DFT results

Zr$_{2}$IrCo [R-3m], neutral Ir vacancy (V$_{Ir}$), 32-atom supercell, referenced to the pure elements by GAM (remark: doubtful: it includes the strain energy of another functional's geometry) → E$_{f}$ 3.02 eV
CoNi$_{2}$Cu$_{2}$ (10-10) surface [P-3m1], 8.6 Å thin film by vdW-DF-cx → E$_{vac}$ − E$_{F}$ 4.27 eV
IrPTe [Pca2$_{1}$], substitutional Se on the P site (Se$_{P}$), 1-in-8 replacement by BLYP → calculated largest spacing between adjacent energy levels near the Fermi level 0.618 eV, calculated gap between the highest occupied and lowest unoccupied levels 0.000 eV
Sr$_{5}$MgZn$_{2}$ [Fmmm], neutral Zn antisite on the Mg site (Zn$_{Mg}$), 32-atom supercell, referenced to the pure elements by HSE (remark: doubtful: it includes the strain energy of another functional's geometry) → E$_{f}$ -0.14 eV
HfPd$_{5}$Cu$_{2}$ [C2/m], neutral Cu vacancy (V$_{Cu}$), 32 atoms per supercell by HSE03 → N(E) within ~0.4 eV of E$_{F}$ 0.160 states/eV per atom
LuCoH$_{3}$ (100) surface [Cmcm], 7.1 Å thin film by GGA-PBEsol → electron affinity 3.16 eV
ordered Mg$_{0.25}$Zn$_{0.75}$Te (11-20) surface [P3m1], 4.3 Å thin film by r²SCAN → electron affinity 2.70 eV
ordered In$_{0.75}$Ga$_{0.25}$Te$_{0.25}$Se$_{0.75}$ [Pm], sheet, 1 ML by DFT-LDA → electron effective mass 0.16 m₀
V2Pd2C [R-3m], (10-11) surface, 9.8 Å film by r²SCAN → γ$_{surf}$ 1.97 J m⁻²
V3GaC2 [P63/mmc] by OFR2 → N(E) within ~0.4 eV of E$_{F}$ 0.553 states/eV per atom
CrPd$_{8}$ [I4/mmm] by HSE03 (remark: not the ground state) → N(E) within ~0.2 eV of E$_{F}$ 0.789 states/eV per atom, spin polarization near E$_{F}$ 67.17 %, largest local spin magnetic moment μ$_{spin}$ 3.619 μB
ordered Hf$_{0.5}$Ti$_{0.5}$S$_{2}$ [P2$_{1}$] by HSE → lattice constant a 5.943 Å, lattice constant b 6.165 Å, c 6.210 Å, ρ 5.240 g/cm^3, mean nearest-neighbor separation 2.434 Å, conventional-cell β 98.96 degrees
HfTa$_{4}$Ir$_{5}$ (110) surface [P4/mmm], 4.1 Å thin film by PET-OMat-S (machine-learned potential) → γ$_{surf}$ 2.46 J m⁻²
ordered CaIrGa$_{0.5}$Al$_{0.5}$ [C2/c], substitutional Ru on the Ir site (Ru$_{Ir}$), 1-in-8 replacement by optPBE-vdW (remark: doubtful: it includes the strain energy of another functional's geometry) → substitution energy E$_{sub}$ 1.23 eV
Mg2FeGa3 [Cmcm], (010) surface, 8.5 Å film by PBEsol+DMFT → largest screened d-shell local moment in the paramagnetic phase 2.043 μB, instantaneous d-shell moment (maximum over sites) 2.391 μB
alpha-sodium aluminium hydride (101) surface, 13.5 Å thin film by HSE → calculated band gap 5.54 eV